First-principles data

Task: estimate the hybrid DFT (HSE06) result for F(i)–Al(Zr) in baddeleyite (ZrO2) (charge -1, spin 1/2, about C1 symmetry, nucleus: O with 1 O at 2.07 Å and 3 Zr at 2.09 to 2.18 Å, 2.07 Å from the atom with the most spin) (remark: this charge is never the stable one).
Answer: local p-channel spin population (PAW-sphere projection) 0.309 electrons

Task: estimate the hybrid DFT (HSE06) result for V(O)–Al(Hf) in ferroelectric orthorhombic HfO2 (charge +2, spin 1/2, on the O site with 4 Hf at a mean 2.18 Å, about C1 symmetry, nucleus: O with 3 Hf at 2.05 to 2.25 Å, 2.62 Å from the atom with the most spin) (remark: the electron may be partly the host's own).
Answer: local p-channel spin population (PAW-sphere projection) 0.055 electrons

Task: estimate the hybrid DFT (HSE06) result for V(Al)–Ca(Al) in alpha-Al2O3 [R-3c] (charge -3, spin 1/2, about C1 symmetry, nucleus: O with 2 Al at 1.79 to 1.83 Å and 1 Ca at 2.07 Å, with the most spin).
Answer: local p-channel spin population (PAW-sphere projection) 0.560 electrons

Q: What does hybrid DFT (HSE06) give for B(Al)–B(Al) in 2H-AlN (charge +1, spin 1/2, about C1 symmetry, nucleus: N with 1 B at 1.66 Å and 3 Al at 1.93 to 1.95 Å, 2.49 Å from the atom with the most spin)?
A: The local p-channel spin population (PAW-sphere projection) is 0.060 electrons.